Simulation summary

[ωB97X-D3(BJ)] gaseous MgCp(SH), name: (cyclopentadienyl)(sulfanyl)magnesium: r(Mg-C) (center to ligand) = 2.300 Å, interatomic distance d(Mg-S) = 2.286 Å, angle at Mg between the Cp ring center and S = 179 degrees